Simulation summary

Sc2InAlC (P4/mmm, no. 123) by rMS-RPBEl => volume 17.4 Å³/atom
ScCuS2 (P3m1, no. 156) by PBEsol (remark: without LO-TO splitting) => top optical phonon 372 cm-1
Sr2AuP (Fm-3m, no. 225) by PBEsol => elastic constant C44 24.23 GPa, Poisson's ratio (Hill average) 0.250, longitudinal speed of sound in a polycrystal 3.734 km/s, transverse speed of sound in a polycrystal 2.156 km/s, elastic Debye temperature 242.5 K
ordered Mg0.5Cd0.5CoO2 (R3m, no. 160) by HSE06 (remark: not the ground state; doubtful: it includes the strain energy of another functional's geometry) => energy of formation -1.65 eV/atom
Cu4HfTe4 (I-42m, no. 121) by PBEsol => hole mass (harmonic mean over directions) 0.495 m_e, shear modulus (Hill average) 29.50 GPa, Young's modulus (Hill average) 76.33 GPa, elastic constant C11 87.84 GPa, elastic constant C12 44.49 GPa
ordered Cs0.5K0.5Br0.5I0.5 (R3m, no. 160) by r2SCAN => lowest optical phonon at the zone centre (negative if imaginary) 53.69 cm⁻¹, mean electronic relative permittivity 2.596, long-wavelength refractive index (mean over directions) 1.611, birefringence (extraordinary less ordinary index) 0.006
V3Al (P4/mmm, no. 123), biaxial ε∥ = -2.4%, (100) plane by WC => lowest optical phonon at the zone centre (negative if imaginary) 188.2 cm⁻¹
BeTe (beryllium telluride) (F-43m, no. 216), -1% uniaxial deformation along [001] by GFN1-xTB (tight binding) => volume 21.3 Å³/atom
Bi2O2Se (I4/mmm), at 10 GPa by r2SCAN (remark: without LO-TO splitting) => top optical phonon 484 cm-1
Ti6ZnTe2 (P-62m, no. 189) by PBEsol => bulk modulus 124 GPa
Ti2MoAl (P4/mmm, no. 123) by r2SCAN => resistivity times mean free path, ρλ (in the basal plane) 11.03 10⁻¹⁶ Ω m², resistivity times mean free path, ρλ (along c) 17.04 10⁻¹⁶ Ω m²
WMo2Se2Te4 (P-6m2, no. 187), biaxial ε∥ = -1.5%, (0001) plane by HSE06 => computed smallest direct gap 1.103 eV
Hf2MnRu (Fm-3m, no. 225) by r2SCAN => net moment 0.12 μB/atom
Ni2CuIn (Fm-3m, no. 225) by MS-B86bl => energy of formation -0.04 eV/atom
ordered Mg0.8Zn0.2S0.8Te0.2 (I-4, no. 82) by PBEsol => mean electron mass 0.21 m_e
ordered Ca2PCl0.5I0.5 (R-3m, no. 166) by r2SCAN (remark: without LO-TO splitting) => top optical phonon 318 cm-1